Calculated properties

Calculations on Cs3Al2GaBi3H3 in R3 with SevenNet-l3i5 (machine-learned potential) yield a transverse sound velocity v_t of the polycrystalline aggregate of 1.178 km/s and a Debye temperature (elastic) of 122.9 K.